Computed values

## amorphous indium zinc oxide with an atomic In:Zn ratio of 5:1, O atom (neighbours In at 2.11 Å (which has 5 O), In at 2.14 Å (5 O), In at 2.20 Å (5 O); 3.22 Å from the defect) at an O vacancy (charge +2; the missing O was bonded to 3 In; nearest metals In at 2.3 Å, In at 2.5 Å, In at 3.0 Å, In at 3.6 Å and In at 3.7 Å), smeared by 1 eV, energy axis anchored to the peak position measured for ZnO
LAK with a full core hole on r2SCAN geometries results
remark: such values missed their lab check; a learned potential made the glass; includes a lasting rearrangement of the glass
position of the 5th of 6 absorption peaks at the O K edge: 538.6 eV
position of the 6th of 6 absorption peaks at the O K edge: 546.0 eV